DFT results

- indium zinc oxide (amorphous, 5 In per 1 Zn), In atom (bonded to 6 O at 2.09 to 2.45 Å), quenched, defect-free, sample ID 6: HSE06 on r²SCAN geometries (remark: such values missed their lab check, which had only other elements; a learned potential made the glass) C_Q (e²qQ/h) of ¹¹⁵In 252 MHz